Simulation summary

compound; symmetry; theory; result
Pd12PtSb3; P4/mmm; r2SCAN; "interband part of Im ε(ω) at a photon energy of 3 eV 12; interband part of Im ε(ω) at a photon energy of 5 eV 6.0"
Y6P2Te3S; C2/m; r2SCAN+rVV10; "interband part of Im ε(ω) at a photon energy of 0.5 eV 30; interband part of Im ε(ω) at a photon energy of 0.75 eV 20; interband part of Im ε(ω) at a photon energy of 1 eV 6.1; interband part of Im ε(ω) at a photon energy of 1.25 eV 3.1; interband part of Im ε(ω) at a photon energy of 1.5 eV 2.8; interband part of Im ε(ω) at a photon energy of 2 eV 8.6"
Y12Pd6Bi; Im-3; r2SCAN; "interband part of Im ε(ω) at a photon energy of 0.5 eV 40; interband part of Im ε(ω) at a photon energy of 0.75 eV 41; interband part of Im ε(ω) at a photon energy of 1 eV 37; interband part of Im ε(ω) at a photon energy of 1.25 eV 30; interband part of Im ε(ω) at a photon energy of 1.5 eV 27; interband part of Im ε(ω) at a photon energy of 2 eV 16"
Sr2Cu4ZnGe3; P-4m2; r2SCAN; "interband part of Im ε(ω) at a photon energy of 0.5 eV 71; interband part of Im ε(ω) at a photon energy of 0.75 eV 34; interband part of Im ε(ω) at a photon energy of 1 eV 29; interband part of Im ε(ω) at a photon energy of 1.25 eV 21; interband part of Im ε(ω) at a photon energy of 1.5 eV 19; interband part of Im ε(ω) at a photon energy of 2 eV 13"
CaAg4Al6; P-6m2; r2SCAN; "interband part of Im ε(ω) at a photon energy of 3 eV 15; interband part of Im ε(ω) at a photon energy of 5 eV 3.3"
YCu6Ga6; Immm; r2SCAN; "interband part of Im ε(ω) at a photon energy of 0.5 eV 61; interband part of Im ε(ω) at a photon energy of 0.75 eV 38; interband part of Im ε(ω) at a photon energy of 1 eV 35; interband part of Im ε(ω) at a photon energy of 1.25 eV 33; interband part of Im ε(ω) at a photon energy of 1.5 eV 27; interband part of Im ε(ω) at a photon energy of 2 eV 25"
HfZr4Ru5; P4/mmm; r2SCAN; "interband part of Im ε(ω) at a photon energy of 0.5 eV 24; interband part of Im ε(ω) at a photon energy of 0.75 eV 39; interband part of Im ε(ω) at a photon energy of 1 eV 27; interband part of Im ε(ω) at a photon energy of 1.25 eV 25; interband part of Im ε(ω) at a photon energy of 1.5 eV 24; interband part of Im ε(ω) at a photon energy of 2 eV 23"
RhPt; R-3m; r2SCAN; "interband part of Im ε(ω) at a photon energy of 3 eV 12; interband part of Im ε(ω) at a photon energy of 5 eV 3.9"
Ti2SbSe6; C2/m; r2SCAN+rVV10; "interband part of Im ε(ω) at a photon energy of 0.5 eV 8.5; interband part of Im ε(ω) at a photon energy of 0.75 eV 25; interband part of Im ε(ω) at a photon energy of 1 eV 18; interband part of Im ε(ω) at a photon energy of 1.25 eV 9.5; interband part of Im ε(ω) at a photon energy of 1.5 eV 8.3; interband part of Im ε(ω) at a photon energy of 2 eV 7.3"
ThCr2Si2-type BaRu2As2; I4/mmm; r2SCAN; "interband part of Im ε(ω) at a photon energy of 3 eV 9.8; interband part of Im ε(ω) at a photon energy of 5 eV 7.7"
NdNi2Bi2; P4/nmm; r2SCAN; "interband part of Im ε(ω) at a photon energy of 0.5 eV 78; interband part of Im ε(ω) at a photon energy of 0.75 eV 44; interband part of Im ε(ω) at a photon energy of 1 eV 33; interband part of Im ε(ω) at a photon energy of 1.25 eV 19; interband part of Im ε(ω) at a photon energy of 1.5 eV 19; interband part of Im ε(ω) at a photon energy of 2 eV 18"
TiCu6Be6; Immm; r2SCAN; "interband part of Im ε(ω) at a photon energy of 0.5 eV 102; interband part of Im ε(ω) at a photon energy of 0.75 eV 62; interband part of Im ε(ω) at a photon energy of 1 eV 46; interband part of Im ε(ω) at a photon energy of 1.25 eV 37; interband part of Im ε(ω) at a photon energy of 1.5 eV 30; interband part of Im ε(ω) at a photon energy of 2 eV 18"